Calculated properties

Compound & System & Functional & Remark & Result \\
\hline
ZrO$_2$($\bar{1}$11) (monoclinic, hydroxylated, bridging OH at 4.5 nm⁻²) & Cl atom (bonded to Ta, and to Zr of the surface) of intact adsorbed TaCl5, coverage 0.75 × 10¹⁴ cm⁻² & PBEsol ΔSCF on r²SCAN+rVV10 geometries & its lab check passed, but had no case like this; a bond of the surface opens & Cl 2p3/2 core-level binding energy (CLBE, from the surface's pre-adsorption vacuum level, aligned to one measured peak) 203.43 eV \\
bare (10$\bar{1}$0) β-Si$_3$N$_4$ & Cl atom (bonded to Si, and to Si of the surface) of intact adsorbed SiMe3Cl, coverage 0.76 × 10¹⁴ cm⁻² & PBEsol ΔSCF on r²SCAN+rVV10 geometries & its lab check passed, but had no case like this; at best metastable, as a reacted form is lower & Cl 2p3/2 core-level binding energy (CLBE, from the surface's pre-adsorption vacuum level, aligned to one measured peak) 206.86 eV \\
hydroxylated α-Al$_2$O$_3$(0001) (15.3 bridging OH/nm²) & Cl atom (in Cl3Ta; bonded to Ta; accepting an H bond from O; one of 2 alike) of the adsorbed product of the step O-H* + O-TaCl4* → (O)2TaCl3* + HCl (earlier: TaCl5 binds at O-H and loses Cl as HCl), coverage 0.73 × 10¹⁴ cm⁻² & HSE06 ΔSCF on r²SCAN+rVV10 geometries & its lab check passed, but had no case like this; the product may have lower forms & Cl 2p3/2 core-level binding energy (CLBE, from the surface's pre-adsorption vacuum level, aligned to one measured peak) 202.61 eV \\
pristine iridium (111) substrate & Cl atom (in Cl2MoO; bonded to Mo, and to Ir of the surface) of the adsorbed product of the step MoO2Cl2 → MoOCl2* + O*, coverage 0.98 × 10¹⁴ cm⁻² & RPBE ΔSCF on r²SCAN+rVV10 geometries & its lab check passed, but had no case like this; the product may have lower forms & binding energy of the Cl 2p3/2 photoemission line (zero at the Fermi level, calibrated using one measured line) 198.68 eV \\
dried amorphous SiO2, with strained, exposed Si and 1.4 free OH per nm² & Cl atom (bonded to Hf, and to Si of the surface; Cl-Hf 2.65 Å, Cl-surface Si 2.21 Å) of intact adsorbed HfCp2Cl2, coverage 0.69 per nm² & r²SCAN ΔSCF on r²SCAN+rVV10 geometries & its lab check passed, but had no case like this; one small patch, and a learned potential made the glass; the surface is metastable, as it has a lower form & Cl 2p3/2 core-level binding energy (CLBE, from the surface's pre-adsorption vacuum level, aligned to one measured peak) 205.99 eV \\
pristine aluminum (111) substrate & Cl atom (bonded to Al of the surface; one of 2 alike) of reacted Cl2 (split into 2 × Cl (on Al)), coverage 0.91 × 10¹⁴ cm⁻² & RPBE ΔSCF on r²SCAN+rVV10 geometries & its lab check passed, but had no case like this; other products may be lower & binding energy of the Cl 2p3/2 photoemission line (zero at the Fermi level, calibrated using one measured line) 198.09 eV \\
hydrogen-passivated Si(111) surface with one H per outermost Si atom & Cl atom (bonded to Si of the surface) of reacted SOCl2 (split into ClOS (on Si) and Cl (on Si)), coverage 0.87 × 10¹⁴ cm⁻² & HSE06 ΔSCF on r²SCAN+rVV10 geometries & its lab check passed, but had no case like this; other products may be lower & Cl 2p3/2 core-level binding energy (CLBE, from the surface's pre-adsorption vacuum level, aligned to one measured peak) 204.01 eV \\
bare (010) β-Ga$_2$O$_3$ & Cl atom (in BCl2; bonded to B, and to Ga of the surface) of reacted BCl3 (split into BCl2 (on Ga and O) and Cl (on Ga)), coverage 0.73 × 10¹⁴ cm⁻² & HSE06 ΔSCF on r²SCAN+rVV10 geometries & its lab check passed, but had no case like this; the surface is metastable, as it has a lower form; other products may be lower & Cl 2p3/2 core-level binding energy (CLBE, from the surface's pre-adsorption vacuum level, aligned to one measured peak) 205.80 eV \\
fluorinated anatase TiO$_2$ (101), terminal F density 5.2 nm⁻², bridging F density 5.2 nm⁻² & Cl atom (in Cl2MoO2; bonded to Mo; one of 2 alike) of reacted MoO2Cl2 (turned into Cl2FMoO2 (with F from the slab, on F and Ti)), coverage 0.86 × 10¹⁴ cm⁻² & PBEsol ΔSCF on r²SCAN+rVV10 geometries & its lab check passed, but had no case like this; other products may be lower & Cl 2p3/2 core-level binding energy (CLBE, from the surface's pre-adsorption vacuum level, aligned to one measured peak) 205.38 eV \\
fluorinated monoclinic HfO2(001), with 7.6 bridging F per nm² & Cl atom (in ClF2; bonded to 2 F, and to O of the surface) of reacted ClF3 (split into ClF2 (on O) and F (on Hf)), coverage 0.95 per nm² & PBEsol ΔSCF on r²SCAN+rVV10 geometries & its lab check passed, but had no case like this; one of several forms of this termination; the surface is metastable, as it has a lower form; other products may be lower; less sure, as electrons probably drifted into a level that the hole pulls down & Cl 2p3/2 core-level binding energy (CLBE, from the surface's pre-adsorption vacuum level, aligned to one measured peak) 209.92 eV \\
bare hexagonal La2O3(0001) & Cl atom (in Cl2HSi; bonded to Si, and to La of the surface; one of 2 alike) of reacted SiHCl3 (split into Cl2HSi (on La and O) and Cl (on La)), coverage 0.83 per nm² & r²SCAN ΔSCF on r²SCAN+rVV10 geometries & its lab check passed, but had no case like this; other products may be lower; a little less sure, as it converged slowly & Cl 2p3/2 core-level binding energy (CLBE, from the surface's pre-adsorption vacuum level, aligned to one measured peak) 204.73 eV \\
NH-terminated TiN(111) (1 ML of NH on the sites of the next N layer) & Cl atom (bonded to Al; accepting 2 H bonds from N) of intact adsorbed AlMe2Cl, coverage 1.08 × 10¹⁴ cm⁻² & RPBE ΔSCF on r²SCAN+rVV10 geometries & its lab check passed, but had no case like this; an idealized termination; a bond of the surface opens; the hole is probably overscreened in this small cell & binding energy of the Cl 2p3/2 photoemission line (zero at the Fermi level, calibrated using one measured line) 198.79 eV \\